Computed values

* AlO(OH) (P63mc): r²SCAN+D4 enthalpy of formation -2.51 eV atom⁻¹ [lab value: AlO(OH) (boehmite, Cmcm): formation enthalpy -2.591 eV/atom (298 K)]
* LuHf5CoTe2 (Amm2): r²SCAN+rVV10 enthalpy of formation -0.55 eV atom⁻¹
* Cu2ScIrS4 (Pm): r2SCAN enthalpy of formation -0.85 eV atom⁻¹
* ordered Na0.5Li0.5Pd (Imm2): r2SCAN enthalpy of formation -0.22 eV atom⁻¹
* Au4Sn5 (Imm2): r²SCAN+rVV10 enthalpy of formation -0.05 eV atom⁻¹
* W2TcAsSe5 (Cm): optB86b-vdW enthalpy of formation -0.44 eV atom⁻¹
* YbZnGaH (P4/nmm): r2SCAN enthalpy of formation -0.52 eV atom⁻¹
* AuBrCl2 (C2/c): rev-vdW-DF2 enthalpy of formation -0.29 eV atom⁻¹
* ScMoN2 (P6_3/mmc): r2SCAN enthalpy of formation -1.13 eV atom⁻¹
* MgNi2As2 (I4/mmm): r2SCAN enthalpy of formation -0.30 eV atom⁻¹
* KNb5O13 (Pbcm): r2SCAN enthalpy of formation -2.88 eV atom⁻¹
* K2Zn2AlAs3 (P3m1): r2SCAN enthalpy of formation -0.61 eV atom⁻¹
* Li2SiAs2 (I-42d): r²SCAN+rVV10 enthalpy of formation -0.50 eV atom⁻¹
* K2PtBr6 (I4/m): r²SCAN+rVV10 enthalpy of formation -1.15 eV atom⁻¹ [lab value: K2PtBr6 (Fm-3m): formation enthalpy -1040 kJ/mol, or -1.198 eV/atom (single crystal, 298 K)]
* LiLaBe4C4 (P4/mmm): r2SCAN enthalpy of formation -0.11 eV atom⁻¹
* BaScBr5 (C2/c): r²SCAN+rVV10 enthalpy of formation -2.12 eV atom⁻¹